DFT results

RbLaCd3Se5 (P3m1) was studied in r2SCAN+rVV10, averaged at 300 K, where its mean hole mass equals 1.32 mₑ. TlAu₃S₂ (P-3m1) was studied in r2SCAN+rVV10, averaged at 300 K, where its mean hole mass equals 0.62 mₑ. Within a calculation of effective masses (r2SCAN on HSE06+D3's structure, without spin-orbit coupling), InSeI (indium selenoiodide) (Pnnm) is found to have a mean hole mass of 0.84 mₑ, a density-of-states mass of the electrons of 0.22 mₑ, an electron mass in the lightest direction of 0.19 mₑ, an electron mass in the heaviest direction of 0.29 mₑ, an electrons' distance to the next band at their edge of 0.84 eV and a density-of-states mass of the holes of 1.61 mₑ. Within r2SCAN, averaged at 300 K, CaHI (calcium hydride iodide) (P4/nmm) is found to have a mean hole mass of 0.73 mₑ. monoclinic GaAlO3 (C2/m) was studied in r2SCAN, averaged at 300 K, where its mean hole mass equals 3.49 mₑ. ZnSiAs2 (P-42c) was studied in a calculation of effective masses (r2SCAN on HSE06's structure, without spin-orbit coupling), where its mean hole mass equals 0.34 mₑ, its density-of-states mass of the electrons equals 0.18 mₑ, its electron mass in the lightest direction equals 0.17 mₑ, its electron mass in the heaviest direction equals 0.20 mₑ, its electrons' distance to the next band at their edge equals 0.93 eV and its density-of-states mass of the holes equals 0.36 mₑ. Within r2SCAN, averaged at 300 K, CsPb₂Ta₃O₁₀ (Amm2) is found to have a mean hole mass of 0.89 mₑ. In₂Te₂S (Cc) was studied in r2SCAN+rVV10, averaged at 300 K, where its mean hole mass equals 0.69 mₑ.